Simulation summary

r²SCAN run on GePd4Pt2Si2 (P1), neutral palladium-on-platinum antisite (Pd_{Pt}) (3-fold site), 27-atom supercell finished: mean radial shift ⟨Δr⟩ of the defect's first neighbours (negative if inward) = 0.030 angstrom, maximum atomic displacement in the host lattice = 0.109 angstrom